Calculations on a free-standing (100) film of 6 cation layers cut from antipolar orthorhombic (Pbca) HfO2 (indexed on a 10.0 × 5.2 × 5.0 Å cell, with 2 × (O added as a peroxide) on each face per 26 Å² cell) with r²SCAN+rVV10 (remark: not checked against measurements) yield a mean cation–O bond length for 4-coordinate O on the lower-vacuum-level side of 2.17 Å, a mean Bader (AIM) charge per O atom bonded to 4 cations at the face whose vacuum level lies lower of -1.29 e, a mean bond length of peroxide O bound to 2 cations (at the face with the lower vacuum level) of 2.32 Å and a mean Bader charge of peroxide O bound to 2 cations (at the face with the lower vacuum level) of -0.69 e.